Simulation summary

[r2SCAN on r2SCAN+rVV10 geometries] dehydrated a-SiO2 surface carrying free OH groups (1.4 per nm²) alongside strained, exposed Si atoms, surface O atom (bonded to Si, and to Ga of the adsorbate; 0.9 Å below the adsorbate-free surface's top heavy atom) beside reacted GaMe3 (split into C2H6Ga (on O) and CH3 (on Si)), adsorbed at an areal density of 0.69/nm² (remark: one small patch, and a learned potential made the glass; the surface is metastable, as it has a lower form; other products may be lower): ground-state Bader charge of O = -1.47 e, q_Bader(O) with the core hole (hole charge included) = -0.84 e
[r2SCAN on r2SCAN+rVV10 geometries] HfO2(001) (monoclinic, clean surface), O atom (in O2; bonded to O, and to 2 Hf of the surface; O-O 1.40 Å, O-surface Hf 2.19 to 2.30 Å) of reacted O3 (split into O2 (on Hf) and O (on Hf and O)), adsorbed at an areal density of 0.95/nm² (remark: the surface is metastable, as it has a lower form; other products may be lower): ground-state Bader charge of O = -0.53 e
[r2SCAN on r2SCAN+rVV10 geometries] Al2O3 (amorphous, 7.2 surface OH per nm²), surface O atom (bonded to 3 Al; accepting an H bond from O; 2.9 Å below the adsorbate-free surface's top heavy atom) beside intact adsorbed SiH3Cl, adsorbed at an areal density of 0.90/nm² (remark: one small patch, and a learned potential made the glass; the surface is metastable, as it has a lower form; a bond of the surface opens): ground-state Bader charge of O = -1.63 e, q_Bader(O) with the core hole (hole charge included) = -0.94 e
[r2SCAN on r2SCAN+rVV10 geometries] pristine RuAl (110) facet, O atom (bonded to C; one of 2 alike) of intact adsorbed Cr(CO)6, adsorbed at an areal density of 1.00/nm² (remark: at best metastable, as a reacted form is lower; a charge-transfer final state, so the main line may lie higher): q_Bader(O) with the core hole (hole charge included) = -0.71 e, screening electrons gained by the adsorbate with the core hole (Bader count, which overstates charge transfer) = 0.88
[r2SCAN meta-GGA] IGZO [P2/m], zinc vacancy paired with an aluminum-for-zinc substitution, Ga and Zn ordered in rows, charge -1, atom: O with 3 In at 2.09 to 2.10 Å, 2.0 Å from the defect: ground-state Bader charge of O = -1.22 e, Bader charge difference Δq of O (defective minus pristine crystal) = 0.06 e
[r2SCAN on r2SCAN+rVV10 geometries] clean Ru(0001), O atom (bonded to 3 Ru of the surface) of reacted N2O (split into N2 (on Ru) and O (on Ru)), adsorbed at an areal density of 0.99/nm² (remark: other products may be lower): ground-state Bader charge of O = -0.86 e, q_Bader(O) with the core hole (hole charge included) = -0.64 e, screening electrons gained by the adsorbate with the core hole (Bader count, which overstates charge transfer) = 0.79
[r2SCAN on r2SCAN+rVV10 geometries] hydroxylated w-ZnO(0001) with a bridging OH coverage of 5.6 nm⁻², O atom (in C2H5O3Zn; bonded to O and C) of the adsorbed product of the step O-ZnEt* + O3 → O-Zn(CH2CH2-OOOH)* (earlier: ZnEt2 binds at O-H and loses Et as C2H6), adsorbed at an areal density of 0.92/nm² (remark: the slab has an unscreened polarization field; the product may have lower forms): ground-state Bader charge of O = -0.55 e
[r2SCAN on r2SCAN+rVV10 geometries] Mo(110), with half a layer of O in threefold hollows (2×1), surface O atom (bonded to 3 Mo, and to Si of the adsorbate; 0.3 Å above the adsorbate-free surface's top heavy atom) beside reacted SiHCl3 (split into Cl2HSi (on O) and Cl (on Mo)), coverage 0.89 per nm² (remark: other products may be lower): ground-state Bader charge of O = -1.45 e, q_Bader(O) with the core hole (hole charge included) = -0.92 e